DFT results

Calculations on the surface reaction RuOF4(ads) + AlH2(ads) → RuOF3(ads) + AlH2F(ads) on Ru(0001) with RPBE//rev-vdW-DF2 (remark: this method puts whole depositions too far uphill) yield a ΔE_rxn (species adsorbed separately) of -2.53 eV.